Simulation summary

[transition-state theory on rev-vdW-DF2//r2SCAN+rVV10] pristine W(110), reaction WF6 → WF5* + F* at a full inhibitor layer of aniline (bound by aniline → C6H6N* + ½ H2; 2.7 per nm²), less one molecule per cell,, 1.48 nm² surface unit cell, gas-phase pressure of 10 Pa (remark: not checked against measurements; the product can fall back, so it assumes a further step that takes 1 s; with estimated vibrations): log10 of the site-normalised net rate (s⁻¹) at 250 °C, parallel reactions not considered = 0.7, log10 of the site-normalised net rate (s⁻¹) at 400 °C, parallel reactions not considered = 0.8, log10 of the site-normalised net rate (s⁻¹) at 550 °C, parallel reactions not considered = 0.9
[transition-state theory on rev-vdW-DF2//r2SCAN+rVV10] pristine Ru(0001), bis(hexafluoroacetylacetonato)copper adsorbed on a full inhibitor layer of aniline (bound by aniline → C6H6N* + ½ H2; 1.9 per nm²), 1.57 nm² surface unit cell, gas-phase pressure of 10 Pa (remark: not checked against measurements; with estimated vibrations): log10 of the equilibrium fractional coverage by the intact molecule at 250 °C, ignoring reactions = 0.0
[r2SCAN+rVV10] bare W-terminated WC(0001), reaction HfCp(NMe2)3 → Hf(C5H5)(NMe2)2* + NMe2* (HfCp(NMe2)3 = (cyclopentadienyl)tris(dimethylamido)hafnium), surface cell area 0.88 nm² (remark: this method missed its lab check on barriers; crowded by its periodic images): barrier height measured from the adsorbed state = 0.87 eV, apparent activation energy relative to the separated reactants = -2.63 eV
[transition-state theory on optB88-vdW//r2SCAN+rVV10] bare TiN(100), reaction MoO2Cl2 → MoO2Cl2* (between the inhibitors) at a full inhibitor layer of butanoic acid (bound by nPrCOOH → C4H7O2* + ½ H2; 5.6 per nm²), less one molecule per cell,, 1.78 nm² cell, gas at 10 Pa (remark: not checked against measurements; from a constrained structure, not a true saddle; the adsorbed precursor is ionized, so this holds only at about one per cell; the top may be a constrained point on the way into the layer; with estimated vibrations): Arrhenius activation energy referenced to the adsorbed state at 400 °C = 0.23 eV, log k (base 10, k in s⁻¹) for the surface reaction from the adsorbed state at 400 °C = 10.5, log10 of the one-way (forward) rate per site in s⁻¹ at 400 °C, with no reverse reaction = 3.2
[transition-state theory on rev-vdW-DF2//r2SCAN+rVV10] amorphous HfO2 with 6.7 OH per nm², tetrakis(dimethylamido)hafnium adsorbed on a full inhibitor layer of butyl(dimethylamino)dimethylsilane (bound by SiMe2(nBu)(NMe2) + H* → SiC6H15* + C2H7N; 2.5 per nm²), 1.19 nm² cell, gas at 10 Pa (remark: not checked against measurements; one patch of a glass that a learned potential made; with estimated vibrations): log10 of the equilibrium fractional coverage by the intact molecule at 250 °C, ignoring reactions = -9.4
[ωB97M-V//r2SCAN+rVV10] amorphous Si3N4, surface groups: 4.3 NH2/nm² + 4.3 NH/nm², (cyclopentadienyl)tris(dimethylamido)hafnium adsorbed on a full inhibitor layer of octylphosphonic acid (bound by OctPO3H2 + NH2* → PC8H18O3* + NH3; 4.3 per nm²), less one molecule per cell,, surface cell area 1.16 nm² (remark: not checked against measurements; one patch of a glass that a learned potential made; the reference layer relaxed to a lower form; the slab has a lower form): E_ads of the molecule (negative = bound) = -0.85 eV
[optB88-vdW//r2SCAN+rVV10] amorphous Al2O3 with 7.2 OH per nm², reaction O-H* + SiH2Cl2 → O-SiH2Cl* + HCl, 1.11 nm² cell (remark: r2SCAN+rVV10 missed its lab check on barriers; a lower path may exist; an adduct forms first, over the path's highest saddle; one patch of a glass that a learned potential made; other bonds change too; the saddle covers only part of the step; the slab has a lower form): transition-state energy (relative to the separated reactants, after an earlier step) = -0.88 eV
[transition-state theory on rev-vdW-DF2//r2SCAN+rVV10] dried amorphous SiO2, with strained, exposed Si and 1.4 free OH per nm², reaction Ru(EtCp)2 → RuC14H17* + H* (Ru(EtCp)2 = bis(ethylcyclopentadienyl)ruthenium) at a full inhibitor layer of aniline (bound by aniline → C6H6N* + H*; 1.4 per nm²), less one molecule per cell,, 1.45 nm² cell, gas at 10 Pa (remark: not checked against measurements; an unconfirmed saddle; crowded by its periodic images; one patch of a glass that a learned potential made; the slab has a lower form; with estimated vibrations): log10 of the site-normalised net rate (s⁻¹) at 150 °C, parallel reactions not considered = -0.3, log10 of the site-normalised net rate (s⁻¹) at 250 °C, parallel reactions not considered = -0.9, log10 of the site-normalised net rate (s⁻¹) at 350 °C, parallel reactions not considered = -1.6
[r2SCAN+rVV10] pristine Cu(111), reaction AlH3(NMe3) → AlH2(NMe3)* + H* (AlH3(NMe3) = trihydrido(trimethylamine)aluminium) at a full inhibitor layer of aniline (bound by aniline → C6H6N* + ½ H2; 5.4 per nm²), less one molecule per cell,, surface cell area 1.48 nm² (remark: other bonds change too): partial charge of the reacting Cu atom at the transition state from Bader analysis = 0.06 e, partial charge of the reacting Al atom at the transition state from Bader analysis = 2.21 e, partial charge of the reacting H atom at the transition state from Bader analysis = -0.42 e
[r2SCAN+rVV10] amorphous MoO3 slab with a surface OH density of 4.1 per nm², modeling the native oxide on molybdenum, reaction Ru(PhEt)(Et-chd) → Ru(PhEt)* + Et-chd (Ru(PhEt)(Et-chd) = (1-ethyl-1,4-cyclohexadiene)(ethylbenzene)ruthenium), surface cell area 1.46 nm² (remark: not checked against measurements; one patch of a glass that a learned potential made): reaction energy from the separated reactants to the separated products = -1.18 eV
[HSE06-D3(BJ)//r2SCAN+rVV10] w-CoO(0001) with a bridging OH density of 5.7 × 10¹⁴ cm⁻² (Co native oxide model), reaction O-H* + Hf(NMe2)4 → O-Hf(NMe2)3* + HNMe2 (Hf(NMe2)4 = tetrakis(dimethylamido)hafnium) at a full inhibitor layer of 3-hexyne (bound by hexyne + H* → C6H11*; 2.8 per nm²), surface cell area 1.40 nm² (remark: not checked against measurements; from a constrained structure, not a true saddle): apparent activation energy relative to the separated reactants = 3.76 eV, barrier height measured from the adsorbed state = 4.36 eV
[r2SCAN+rVV10] bare cubic-phase TaN(100) with a distortion, reaction SiMe3(NMe2) → C5H14NSi* + H* (by C-H scission, on the surface's metal atoms; SiMe3(NMe2) = (dimethylamino)trimethylsilane), surface cell area 1.54 nm² (remark: this method missed its lab check on barriers; a structure isn't fully relaxed; the ideal slab's distortion is peculiar to this cell): barrier height measured from the adsorbed state = 0.72 eV, apparent activation energy relative to the separated reactants = -0.72 eV